{"compound": "hydroxylated wurtzite ZnO(0001), with 5.6 bridging OH per nm²", "system": "reaction O-H* + O-ZnEt* → (O)2Zn* + C2H6 (later ligand exchange; following O-H* + ZnEt2 → O-ZnEt* + C2H6; the grafted Zn is bonded to one O and one OH of the surface), 1.08 nm² cell", "method": "transition-state theory on r²SCAN+rVV10", "remark": "this method missed its lab check on barriers; may be largely strain; the polar slab has an unscreened field", "lg(k/s⁻¹) at 100 °C": -6.2, "lg(k/s⁻¹) at 200 °C": -2.4, "lg(k/s⁻¹) at 300 °C": 0.1, "lg(k/s⁻¹) at 400 °C": 1.9}